DFT-r2SCAN gives YGa3 [R-3m] an electronic DOS in a window of about ±0.4 eV centered on the Fermi energy of 0.289 states/eV per atom.
DFT-HSE06 gives the (100) surface of Co$_{8}$Fe [I4/mmm] (film thickness 3.7 Å) (remark: doubtful: it includes the strain energy of another functional's geometry) a surface energy of 2.30 J m⁻².
DFT-r2SCAN predicts that Si substituting for Ga in Hf3GaN2 [P63/mmc] (25% Si) has an a of 3.178 Å, a length of lattice vector c of 19.17 Å, an average bond length at the dopant site (12 nearest neighbors) of 2.966 Å and a lattice volume change on a per-atom basis of -0.770 %.
HSE06+D3 predicts that a sheet of PH4Br [P4/nmm] (2 layers) has an ionization potential of 7.76 eV.
DFT-r2SCAN gives the (110) surface of CHfN$_{2}$Nb$_{2}$ [I4mm] (film thickness 6.7 Å) an E$_{vac}$ − E$_{F}$ of 2.81 eV.
DFT-PBEsol predicts that Co$_{8}$W [I4/mmm] has a net spin moment of 0.99 Bohr magnetons per atom.
DFT-PBEsol gives the (001) surface of Ge$_{2}$O$_{6}$V [C2/c] (film thickness 5.2 Å) a net spin moment of 0.00 Bohr magnetons per atom.
DFT-r2SCAN predicts that C substituting for P in Y8As4P3S [R-3m] (1 in 6) has an a of 8.064 Å, a length of lattice vector c of 19.77 Å, an average bond length at the dopant site (6 nearest neighbors) of 2.654 Å and a lattice volume change on a per-atom basis of -1.629 %.
HSE12s gives neutral phosphorus on the aluminum site (P$_{\mathrm{Al}}$) (site 2 of 3) in Al$_{3}$In$_{4}$P$_{7}$ [R3m] (42-atom simulation cell) a calculated largest energy gap near the Fermi level of 0.747 eV and a calculated energy separation between the highest filled and lowest empty states of 0.747 eV.
DFT-HSE06 predicts that the (110) surface of Ir$_{8}$Nb [I4/mmm] (film thickness 11.6 Å) has an E$_{vac}$ − E$_{F}$ of 5.23 eV.
r2SCAN-L predicts that a neutral vacancy on the scandium sublattice (V$_{\mathrm{Sc}}$) (site 2 of 3) in AuPd$_{4}$Sc$_{5}$ [P4/mmm] (40-atom simulation cell) has an electronic DOS in a window of about ±0.4 eV centered on the Fermi energy of 0.720 states/eV per atom.
SCAN0 predicts that GeS$_{4}$Sr$_{2}$ [P2$_{1}$/m] has a calculated largest energy gap near the Fermi level of 4.263 eV and a calculated energy separation between the highest filled and lowest empty states of 4.263 eV.
DFT-HSE06 predicts that the neutral hydrogen interstitial (H$_{\mathrm{i}}$) in F$_{3}$Na$_{2}$O$_{4}$SV [P$\bar{1}$] (44-atom simulation cell) (remark: doubtful: the run may have ended in a false, metastable or unconverged electronic or spin state) has a calculated largest energy gap near the Fermi level of 1.646 eV, a calculated energy separation between the highest filled and lowest empty states of 0.000 eV and a maximum site-projected spin moment of 1.952 μ_B.
DFT-PBEsol gives Ag$_{2}$HgS$_{3}$SnTe [Cm] an a of 8.439 Å, a b-axis lattice constant of 8.176 Å, a length of lattice vector c of 7.268 Å, a crystal density of 6.104 g cm⁻³, a mean nearest-neighbor separation of 2.512 Å and an angle β between the conventional lattice vectors a and c of 124.6 degrees.
DFT-PBEsol predicts that LaMgZn [P$\bar{6}$2m] has a bulk modulus B of 48 GPa.
DFT-r2SCAN predicts that neutral silicon on the chromium site (Si$_{\mathrm{Cr}}$) in CrFeSiV [F$\bar{4}$3m] (32-atom supercell, elemental reference states) (remark: doubtful) has an E$_{f}$ of 1.17 eV.